DFT results

Calculations on LiPbGaF$_{6}$ (space group P$\bar{3}$1c) with DFT (r2SCAN) yield a ρ of 5.43 g/cm^3, an E$_{compound}$ − E$_{competing}$ phases of -2 meV/atom and a cohesive energy per atom of 4.27 eV per atom. Calculations on Cs$_{2}$NaI$_{7}$ (space group I4/mmm) with r²SCAN+rVV10 yield a ρ of 4.08 g/cm^3 and a cohesive energy per atom of 2.17 eV per atom. With DFT (PBE), we obtain for Ti$_{2}$CrIr$_{3}$Ga$_{3}$ (space group P6$_{3}$/mcm) a ρ of 11.67 g/cm^3, an E$_{compound}$ − E$_{competing}$ phases of 45 meV/atom, a cohesive energy per atom of 5.47 eV per atom and a total density of states (TDOS) at E$_{F}$ of 0.62 per eV per atom. When BaCdGeS4 (orthorhombic, Fdd2) is measured, the density is 3.96 g/cm³ (directly measured, not X-ray). Calculations on BaCdGeS4 (space group I-4) with DFT (r2SCAN) yield a ρ of 3.98 g/cm^3, an E$_{compound}$ − E$_{competing}$ phases of 31 meV/atom and a cohesive energy per atom of 3.86 eV per atom. With BEEF-vdW, we obtain for SrNi$_{2}$As$_{2}$ (space group I4/mmm) a ρ of 6.34 g/cm^3 and a total density of states (TDOS) at E$_{F}$ of 0.65 per eV per atom. Calculations on Cs$_{2}$FeO(AsO$_{4}$) (space group Ama2) with r²SCAN+U yield a ρ of 4.23 g/cm^3 and an E$_{compound}$ − E$_{competing}$ phases of 9 meV/atom. With DFT (r2SCAN), we obtain for Zr$_{3}$Ti$_{2}$CSb$_{3}$ (space group P6$_{3}$/mcm) a ρ of 7.44 g/cm^3, an E$_{compound}$ − E$_{competing}$ phases of -16 meV/atom, a cohesive energy per atom of 5.48 eV per atom and a total density of states (TDOS) at E$_{F}$ of 0.69 per eV per atom. With DFT (r2SCAN), we obtain for Cs$_{5}$MnO$_{4}$ (space group P$\bar{1}$) a ρ of 4.68 g/cm^3 and a cohesive energy per atom of 3.24 eV per atom. With r²SCAN+D4, we obtain for PBrF$_{2}$ (space group Pnma) a ρ of 2.70 g/cm^3 and an E$_{compound}$ − E$_{competing}$ phases of 68 meV/atom. With r²SCAN+rVV10, we obtain for BaSr$_{2}$B$_{2}$N$_{4}$ (space group I4/mmm) a ρ of 4.31 g/cm^3, an E$_{compound}$ − E$_{competing}$ phases of 76 meV/atom and a cohesive energy per atom of 5.44 eV per atom. With r²SCAN+rVV10, we obtain for Cu(NO3)2 (space group C2/c) a ρ of 2.50 g/cm^3, an E$_{compound}$ − E$_{competing}$ phases of 41 meV/atom and a cohesive energy per atom of 3.80 eV per atom. As measured, PbSiO3 (phase not stated) has a density of 6.49 g/cm³ (given as specific gravity). Calculations on PbSiO$_{3}$ (lead(II) metasilicate) (space group Pnma) with DFT (r2SCAN) yield a ρ of 6.17 g/cm^3 and a cohesive energy per atom of 5.55 eV per atom.